compound & space group & case & method & result \\
\hline
In₂GaAlN₄ & I-4 & Pb atom occupying an In lattice site (site 1 of 2), on 1 of 8 sublattice sites & PBE & lattice parameter a 4.804 Å; cell parameter along the c axis 9.410 Å; average bond length at the dopant site (4 nearest neighbors) 2.285 Å; ΔV_atom/V_atom 1.577 % \\
LaB₄C₂ & Amm2 & - & PBE & lattice parameter a 3.965 Å; cell parameter along the b axis 6.001 Å; cell parameter along the c axis 5.679 Å \\
ScTiN₂ & Pmmn & Zr atom occupying a Ti lattice site, on 1 of 8 sublattice sites & PBE & lattice parameter a 3.101 Å; cell parameter along the b axis 4.403 Å; cell parameter along the c axis 6.236 Å; average bond length at the dopant site (6 nearest neighbors) 2.216 Å; ΔV_atom/V_atom 1.807 % \\
C15 HfZn₂ & Fd-3m & Au atom occupying a Zn lattice site, on 1 of 16 sublattice sites & r2SCAN & lattice parameter a 7.299 Å; average bond length at the dopant site (6 nearest neighbors) 2.626 Å; ΔV_atom/V_atom 0.992 % \\